First-principles data

RPBE gives Fe/Cu(100), single adatom at a close-packed step a step-foot site energy referenced to the terrace of -0.418 eV. r2SCAN+rVV10 gives a single Fe adatom at an A step (with a square microfacet) of Ru(0001) (remark: the slab's magnetism may be an artefact) a step-foot site energy referenced to the terrace of -0.956 eV. RPBE gives a single Mg atom adsorbed at the B step edge (triangular microfacet) of Hf(0001) (remark: the program warned about an electronic state) a step-foot site energy referenced to the terrace of -0.275 eV. r2SCAN+rVV10 gives an isolated Fe adatom at the A-type step (square microfacet) of Ag(111) a step-foot site energy referenced to the terrace of -0.646 eV. GGA-PBEsol predicts that Mo/Nb(110), single adatom at a close-packed step (remark: the adatom is metastable, as it's lower once it enters or rearranges the surface) has a step-foot site energy referenced to the terrace of -1.223 eV. RPBE gives a single Al adatom at a close-packed step of Rh(100) a step-foot site energy referenced to the terrace of -0.364 eV. GGA-PBEsol predicts that a single Au adatom at an A step (with a square microfacet) of Zn(0001) has a step-foot site energy referenced to the terrace of -1.067 eV. GGA-PBEsol predicts that Pd/V(110), single adatom at a close-packed step has a step-foot site energy referenced to the terrace of -0.519 eV. GGA-PBEsol predicts that Zn/Ta(110), single adatom at a close-packed step has a step-foot site energy referenced to the terrace of -0.482 eV. RPBE predicts that a single Al adatom at a B-type step on Al(111) with Mn in every other edge site (remark: the added element's arrangement is assumed) has a step-foot site energy referenced to the terrace of -0.737 eV. r2SCAN+rVV10 gives an isolated Al adatom at the A-type step (square microfacet) of Re(0001) a step-foot site energy referenced to the terrace of -1.098 eV. RPBE gives a single Hf atom adsorbed at the B step edge (triangular microfacet) of Ir(111) a step-foot site energy referenced to the terrace of -0.820 eV.